Simulation summary

monoclinic Cu₂NBr [C2], in the Cu₂NCl lattice; DFT-LDA; average nearest-neighbor distance: 1.986 Å; avg. NN distance at the Br site (4 neighbors): 2.431 Å
tetragonal AgBiCr₂O₈ [I4̄], under +3.6% shear between [100] and [001]; DFT (PBEsol); average nearest-neighbor distance: 1.782 Å; shortest Ag–X distance (X in the first shell): 2.380 Å; maximum distance from Ag to its first-shell neighbors: 2.541 Å
orthorhombic ordered W₀.₂₅Mo₀.₇₅Se₂ [Imm2], (010) in-plane biaxial strain of +1.6%, no out-of-plane cell relaxation; PBE+D3(BJ); average nearest-neighbor distance: 2.540 Å; shortest W–X distance (X in the first shell): 2.539 Å; maximum distance from W to its first-shell neighbors: 2.545 Å
tetragonal NbO₂ [P4₂/mnm], in the RuO₂ lattice; DFT-LDA; average nearest-neighbor distance: 1.906 Å; avg. NN distance at the Nb site (6 neighbors): 1.945 Å
orthorhombic ordered Si₀.₅Ge₀.₅ [Imm2], (010) in-plane biaxial strain of +1%, no out-of-plane cell relaxation; DFT (PBEsol); average nearest-neighbor distance: 2.405 Å; shortest Si–X distance (X in the first shell): 2.386 Å; maximum distance from Si to its first-shell neighbors: 2.419 Å
hexagonal ordered BaTiSe₁.₅Te₁.₅ [P6̄m2], in the Ba₂Zr₂Se₃Te₃ lattice; DFT (PBE); average nearest-neighbor distance: 2.897 Å; avg. NN distance at the Ti site (8 neighbors): 2.853 Å
Al4HfZrC5 [R3m], -3% biaxial strain in the (0001) plane, other dimensions held; DFT (PBEsol); average nearest-neighbor distance: 2.036 Å; shortest Hf–X distance (X in the first shell): 2.277 Å; maximum distance from Hf to its first-shell neighbors: 2.309 Å
θ-TaN [P6̄m2], (0001) in-plane biaxial strain of -3%, no out-of-plane cell relaxation; DFT (PBEsol); average nearest-neighbor distance: 2.178 Å; shortest N–X distance (X in the first shell): 2.178 Å; maximum distance from N to its first-shell neighbors: 2.178 Å